Simulation summary

a-HfO2 slab with 6.7 surface OH per nm², reaction [C6H6N]* + ZrCl4 → Cl* + [C6H6N]ZrCl3 at a full inhibitor layer of aniline (bound by aniline + OH* → C6H6N* + H2O; 4.2 per nm²), 1.19 nm² periodic slab, gas held at 10 Pa by transition-state theory on ωB97M-V//r2SCAN+rVV10 (remark: not checked against measurements; one patch of a glass that a learned potential made; with estimated vibrations) => log k (base 10, k in s⁻¹) for the surface reaction from the adsorbed state at 250 °C 1.3